Calculated properties

Ga3AlN3As (Pm)
functional: DFT (PBEsol)
DOS within ~0.2 eV of E_F: 0.062 states/eV per atom

In2Se (Pnnm), at 8 GPa
functional: DFT (r2SCAN)
d_max from Se to its first coordination shell: 3.007 Å
relative volume change: -15.69 %

tetragonal MgY2Pd3 (P4/mmm)
functional: DFT (r2SCAN)
remark: doubtful: the k-mesh, or the interpolation on it, may be too coarse
lattice parameter a: 3.413 Å
length of lattice vector c: 10.11 Å

MgGe2 (R-3m)
functional: DFT (r2SCAN)
atomic volume: 20.6 Å³ per atom

defect chalcopyrite mercury gallium selenide (I-4), uniaxial strain ε = +3% along [001]
functional: AM05
directional harmonic mean hole mass ⟨1/m_h*⟩⁻¹: 0.244 m_e

monoclinic KAgHgS2 (C2/m), (010) plane strained biaxially by +3%, remaining dimensions unchanged
functional: evGW@r²SCAN
computed E_g (direct): 1.111 eV

orthorhombic Ca2LaPt2PdGe3 (Amm2)
functional: hybrid DFT (HSE06)
DOS within ~0.2 eV of E_F: 0.406 states/eV per atom

C6H8Cl6Cu2N4 (P-1)
functional: rVV10
remark: not the ground state; doubtful: the gap is so narrow that the bands may be inverted
directional harmonic mean hole mass ⟨1/m_h*⟩⁻¹: 1.469 m_e

tetragonal Ba4Hf3O10 (I4/mmm), uniaxial strain ε = -2% along [001]
functional: hybrid DFT (HSE06)
atomic volume: 15.1 Å³ per atom

rhombohedral ZrNb3Se8 (R-3m), biaxially strained by +2.4% in the (0001) plane
functional: r²SCAN+rVV10
out-of-plane strain ε_⊥ for the (0001) orientation: -1.168 %

tetragonal LuPt2Ni (P4/mmm)
functional: DFT (PBEsol)
DOS within ~0.2 eV of E_F: 0.768 states/eV per atom
mean Fermi velocity ⟨v_F⟩: 3.064 10⁵ m/s
DOS spin polarization near E_F: -34.07 %
maximum atom-resolved spin moment: 0.341 μB

trigonal BaLa2Se3 (P-3m1)
functional: OFR2
remark: doubtful: the cell isn't fully relaxed
formation enthalpy: -2.17 eV per atom